Computed values

When Pd6Ba2AsP (space group R-3m) is calculated with DFT-r2SCAN, the ε_2^inter(3 eV) is 9.8 and the ε_2^inter(5 eV) is 5.0. We ran r2SCAN+rVV10 on Fr2Pt3Te4 (space group Fmmm) and found that its energy separation between the two highest valence bands is 0.29 eV.